stepped Rh(100) surface with a single In adatom at a close-packed step; transition-state theory on RPBE with PBEsol's prefactor (remark: the same calculation in r2SCAN+rVV10 missed its lab check on barriers); step-edge diffusion hop rate per path along the lower side of the step at 25 °C: 1.2e+07 s⁻¹; step-edge diffusion hop rate per path along the lower side of the step at 100 °C: 1.4e+08 s⁻¹; step-edge diffusion hop rate per path along the lower side of the step at 250 °C: 2.3e+09 s⁻¹; step-edge diffusion hop rate per path along the lower side of the step at 400 °C: 1.1e+10 s⁻¹